Crystal & System & Theory & Remark & Adsorption energy prior to reaction, negative for binding [eV] & E(separated products) − E(separated reactants) [eV] & Reaction energy ΔE, separated reactants → adsorbed products (before desorption) [eV] & ΔE_des of the gaseous product [eV] \\
\hline
amorphous SiO2 with 4.1 OH/nm² & reaction O-SiH2I* + H2O → O-SiH2(OH)* + HI (co-reactant's ligand exchange; following O-H* + SiH2I2 → O-SiH2I* + HI; the grafted Si is bonded to one O of the surface), surface cell area 1.45 nm² & ωB97M-V//r2SCAN+rVV10 & not checked against measurements; one patch of a glass that a learned potential made & -0.49 & -0.26 & -0.65 & 0.40 \\